- a-Si3N4 with 4.3 NH2/nm² and 4.3 NH/nm², bis(cyclopentadienyl)ruthenium adsorbed on a full inhibitor layer of acetic acid (bound by AcOH + NH2* → C2H3O2* + NH3; 4.3 per nm²), cell footprint 1.16 nm²: transition-state theory on HSE06-D3(BJ)//r²SCAN+rVV10 (remark: not checked against measurements; one patch of a glass that a learned potential made; the slab has a lower form; with estimated vibrations) Arrhenius E_des for intact molecular desorption at 250 °C 0.69 eV, 150 °C rate constant for desorption as the intact molecule, as log10(k/s⁻¹) 8.0, 250 °C rate constant for desorption as the intact molecule, as log10(k/s⁻¹) 9.6, 350 °C rate constant for desorption as the intact molecule, as log10(k/s⁻¹) 10.7
- clean W(110), tetrakis(dimethylamido)hafnium adsorbed on a full inhibitor layer of bis(dimethylamino)dimethylsilane (bound by SiMe2(NMe2)2 → SiC4H12N* + C2H6N*; 1.3 per nm²), less one molecule per cell,, cell footprint 1.48 nm²: transition-state theory on optB88-vdW//r²SCAN+rVV10 (remark: not checked against measurements; with estimated vibrations) Arrhenius E_des for intact molecular desorption at 250 °C 2.19 eV, 150 °C rate constant for desorption as the intact molecule, as log10(k/s⁻¹) -2.5, 250 °C rate constant for desorption as the intact molecule, as log10(k/s⁻¹) 2.5, 350 °C rate constant for desorption as the intact molecule, as log10(k/s⁻¹) 5.9
- amorphous SiO2 with 4.1 OH per nm², MoOCl4 adsorbed on a full inhibitor layer of trimethoxy(propyl)silane (bound by Si(nPr)(OMe)3 + H* → SiC5H13O2* + CH4O; 2.8 per nm²), less one molecule per cell,, 1.45 nm² cell: transition-state theory on r²SCAN+rVV10 (remark: not checked against measurements; one patch of a glass that a learned potential made; the slab has a lower form; with estimated vibrations) Arrhenius E_des for intact molecular desorption at 400 °C 0.90 eV, log10 of the prefactor of molecular desorption in s⁻¹ at 400 °C 16.6, 250 °C rate constant for desorption as the intact molecule, as log10(k/s⁻¹) 7.9, 400 °C rate constant for desorption as the intact molecule, as log10(k/s⁻¹) 9.8, 550 °C rate constant for desorption as the intact molecule, as log10(k/s⁻¹) 11.1
- bare Cu(111), RuO4 adsorbed on a full inhibitor layer of hexanethiol (bound by HexSH → C6H13S* + ½ H2; 6.1 per nm²), less one molecule per cell,, 1.48 nm² cell: transition-state theory on rev-vdW-DF2//r²SCAN+rVV10 (remark: not checked against measurements; with estimated vibrations) Arrhenius E_des for intact molecular desorption at 250 °C 2.32 eV, 150 °C rate constant for desorption as the intact molecule, as log10(k/s⁻¹) -10.6, 250 °C rate constant for desorption as the intact molecule, as log10(k/s⁻¹) -5.3, 350 °C rate constant for desorption as the intact molecule, as log10(k/s⁻¹) -1.7
- clean Mo(110), bis(cyclopentadienyl)dihydridomolybdenum adsorbed on a full inhibitor layer of (dimethylamino)trimethylsilane (bound by SiMe3(NMe2) → SiC5H14N* + ½ H2; 2.0 per nm²), less one molecule per cell,, cell footprint 1.54 nm²: transition-state theory on r²SCAN+rVV10 (remark: not checked against measurements; with estimated vibrations) Arrhenius E_des for intact molecular desorption at 250 °C 2.84 eV, log10 of the prefactor of molecular desorption in s⁻¹ at 250 °C 18.5, 150 °C rate constant for desorption as the intact molecule, as log10(k/s⁻¹) -15.4, 250 °C rate constant for desorption as the intact molecule, as log10(k/s⁻¹) -8.9, 350 °C rate constant for desorption as the intact molecule, as log10(k/s⁻¹) -4.5
- bare TiN(100), tricarbonyl(trimethylenemethane)ruthenium adsorbed on a full inhibitor layer of pyrrole (bound by pyrrole → C4H4N* + ½ H2; 3.9 per nm²), 1.78 nm² cell: transition-state theory on optB88-vdW//r²SCAN+rVV10 (remark: not checked against measurements; with estimated vibrations) Arrhenius E_des for intact molecular desorption at 250 °C 1.11 eV, 150 °C rate constant for desorption as the intact molecule, as log10(k/s⁻¹) 6.0, 250 °C rate constant for desorption as the intact molecule, as log10(k/s⁻¹) 8.6, 350 °C rate constant for desorption as the intact molecule, as log10(k/s⁻¹) 10.3
- amorphous Al2O3 with 7.2 OH per nm², FC6H4NH2 adsorbed, 1.11 nm² cell: transition-state theory on HSE06-D3(BJ)//r²SCAN+rVV10 (remark: not checked against measurements; one patch of a glass that a learned potential made; the slab has a lower form) Arrhenius E_des for intact molecular desorption at 250 °C 1.35 eV, 150 °C rate constant for desorption as the intact molecule, as log10(k/s⁻¹) 2.2, 250 °C rate constant for desorption as the intact molecule, as log10(k/s⁻¹) 5.3, 350 °C rate constant for desorption as the intact molecule, as log10(k/s⁻¹) 7.4, 450 °C rate constant for desorption as the intact molecule, as log10(k/s⁻¹) 8.9
- clean Co(0001), bis(ethylcyclopentadienyl)ruthenium adsorbed on a full inhibitor layer of 3-hexyne (bound by hexyne → C6H9* + ½ H2; 3.4 per nm²), less one molecule per cell,, cell footprint 1.47 nm²: transition-state theory on optB88-vdW//r²SCAN+rVV10 (remark: not checked against measurements; with estimated vibrations) Arrhenius E_des for intact molecular desorption at 250 °C 0.88 eV, 150 °C rate constant for desorption as the intact molecule, as log10(k/s⁻¹) 7.7, 250 °C rate constant for desorption as the intact molecule, as log10(k/s⁻¹) 9.7, 350 °C rate constant for desorption as the intact molecule, as log10(k/s⁻¹) 11.1